First-principles data

According to DFT-r2SCAN, Be$_{Ge}$ in diamond-cubic germanium (at the measured lattice, charge -2, atom: Ge with 1 Be at 2.24 Å and 3 Ge at 2.46 Å, 2.2 Å from the defect) has a ground-state Bader charge of Ge of -0.34 e and a Δq$_{Bader}$(Ge) relative to the pristine bulk of -0.34 e.
According to DFT-r2SCAN, the Ge$_{Si}$–V$_{O}$ complex in α-quartz silica in #154 (charge 0, atom: Ge with 3 O at 1.77 to 1.78 Å and 1 Si at 2.45 Å, part of the defect) has a ground-state Bader charge of Ge of 1.67 e.
At the DFT-r2SCAN level, V$_{O}$ in rutile germanium dioxide (charge 0, atom: Ge with 5 O at 1.81 to 1.86 Å, 2.1 Å from the defect) (remark: the vacancy's electrons may be shared out unevenly) shows a ground-state Bader charge of Ge of 2.44 e and a Δq$_{Bader}$(Ge) relative to the pristine bulk of -0.14 e.
At the r2SCAN on r2SCAN+rVV10 geometries level, a Ge atom (bonded to 3 H, and to 2 Ni of the surface) of intact adsorbed GeH4 on clean (010)-oriented NiSi surface (Pnma convention, b shorter than a and c) (surface coverage 0.89 nm⁻²) (remark: the thin slab distorts; the surface is metastable, as it has a lower form; partly dissociated, with a bond stretched by over 18%; at best metastable, as a reacted form is lower) shows a Bader charge on Ge in the ground state of 1.03 e, a Bader charge of Ge with the core hole (hole charge included) of 0.85 e and a number of electrons gained by the adsorbate on core-hole formation from Bader analysis, which overestimates the charge transfer of 0.90.
At the DFT-r2SCAN level, Ge$_{i}$ in zinc-blende Si$_{0.5}$Ge$_{0.5}$ in #216 (an ordered alloy, charge 0, atom: Ge with 4 Si at 2.38 to 2.57 Å and 1 Ge at 2.61 Å, bonded to the defect's own Ge) (remark: metastable, as the same atoms form a lower defect; leaves out electrons in basins with no nucleus) shows a ground-state Bader charge of Ge of -0.40 e and a Δq$_{Bader}$(Ge) relative to the pristine bulk of -0.05 e.